Computed values

Calculations on trigonal AlAgMo₂O₈ (#164) (on the lattice of ScAgMo2O8) with HSE06 yield an electron effective mass of 2.23 m0.

With r²SCAN, we obtain for rhombohedral TlRbSn₂O₃ (#166) an electron effective mass of 0.41 m0.